Simulation summary

1. Sr2CaMgPb2 intermetallic (#14), (2,2) superlattice: r²SCAN avg. distance from Ca to its 4 NNs 3.198 Å, avg. distance from Mg to its 4 NNs 3.094 Å